Computed values

Within DFT (r2SCAN), CuPO2 (space group I-42d) is found to have a density of 4.538 g/cm³, a mean distance to the nearest neighbour of 1.956 Å, a lattice constant a of 4.139 Å, a lattice constant c of 10.81 Å and a mean distance from the P site to its 4 nearest neighbours of 1.917 Å. Within PET-OMat-S (machine-learned potential), MgCu2GeSe4 (space group I-42m) (uniaxial [001] strain of -1.5%) is found to have an energy relative to the unstrained cell of 0.588 meV/atom and a uniaxial stress, positive in tension of -0.525 GPa. Within optB88-vdW, Cs2TaSI5 (space group I4mm) is found to have a calculated band gap of 0.80 eV. MgTlBiCl6 (space group P312) (+2.4% biaxial strain in the (11-20) plane) was studied in DFT (r2SCAN), where its strain normal to the (11-20) plane equals -2.420 %. HfNb5C3N3 (space group P3m1) was studied in DFT (PBEsol), where its formation energy equals -0.97 eV per atom. Within DFT (r2SCAN), Ba2Sr2Cd4Si3Ge (space group I4mm) (on the lattice of Ba2Sr2Mg4Si3Ge) is found to have a mean distance to the nearest neighbour of 3.013 Å and a mean distance from the Cd site to its 4 nearest neighbours of 2.850 Å. Within DFT (PBEsol), NaCdPSe4 (space group I-4) is found to have an electron effective mass of 0.36 electron masses. Within DFT (r2SCAN), 3R β-CuCNS is found to have a bulk modulus of 53 GPa. Measurements on PbTiO3 (tetragonal perovskite, P4mm) find a bulk modulus of 88 GPa (single crystal, Brillouin light scattering). PbTiO3 (space group P21/m) was studied in DFT (r2SCAN), where its bulk modulus equals 54 GPa. Within HSEsol, Zn2SSe (space group Pmm2) is found to have a calculated band gap of 2.62 eV. Within PET-OMat-S (machine-learned potential), ZnSnF6 (space group R-3) (ε_biax = +1.5% in the (0001) plane) is found to have an energy relative to the unstrained cell of 0.422 meV/atom and a mean in-plane stress, positive in tension of 0.310 GPa. Within DFT (PBEsol), As2TlO4F (space group C2/m) is found to have a calculated band gap of 1.11 eV.